{"formula": "uncovered (0001) face of cobalt", "case": "surface Co atom (bonded to 9 Co, and to N of the adsorbate; 0.2 Å above the adsorbate-free surface's top heavy atom; one of 3 alike) beside adsorbed atomic N, coverage 1.19 × 10¹⁴ cm⁻²", "xc": "r2SCAN on r2SCAN+rVV10 geometries", "Q_Bader of Co (ground state) [e]": 0.20, "final-state Bader charge of Co, including the core-hole charge [e]": 0.07, "Co local magnetic moment (spin part, ground state) [μ_B]": 1.63, "local spin moment m_s(Co) with the core hole present [μ_B]": 0.23}